Calculations on PbLiBr3 (space group R3c) with G0W0 with the Bethe-Salpeter equation (from r²SCAN) (remark: estimated for the indirect exciton, with the direct one at 4.64 eV) yield a calculated optical gap by G0W0 and the Bethe-Salpeter equation of 4.53 eV.
With HSE06 hybrid DFT, we obtain for PrAlO3 (space group R-3c) (remark: 4f levels left out) a calculated band gap of 5.59 eV.
With r²SCAN+rVV10, we obtain for BiPd3H (space group Pm-3m) an energy of formation of -0.17 eV per atom.
Calculations on the (101) RuZrSi surface (space group Pnma) with PET-MAD yield an adsorption energy of whole N2 by a learned potential, which relaxed the structures of -1.30 eV.
Calculations on ilmenite-type ZnSiO3 with r2SCAN meta-GGA yield a net moment of 0.00 μB per atom.
Calculations on Lu2CCl2 (space group R-3m) with optB86b-vdW yield a volume of 20.1 Å³ per atom.
Calculations on blue gold (In2Au) with r²SCAN+rVV10 yield an energy of formation of -0.29 eV per atom. As measured, it has a formation enthalpy of -18 kcal/mol (298.15 K).
With r2SCAN meta-GGA, we obtain for AuPtRh8 (space group P4/mmm) a calculated band gap of 0.00 eV.
With PBEsol, we obtain for Si: silicon with 3 N and 1 Si added, in charge state +1, structure 88b0df an energy from the start of -0.47 eV.
With r²SCAN+rVV10, we obtain for the (103) alpha-ThSi2-type YbSi2 surface a surface energy of 1.18 J/m².
With r²SCAN+rVV10, we obtain for the (110) Rh2ZrLa surface (space group Pm-3m) a surface energy of 1.32 J/m².
Calculations on threefold-coordinated oxygen vacancy adjacent to Zr and Al in polar HfO2 at Δμ(O) = −4.4 eV with HSE06 hybrid DFT (remark: Fermi level 2 eV below the conduction edge) yield a formation energy of 2.84 eV.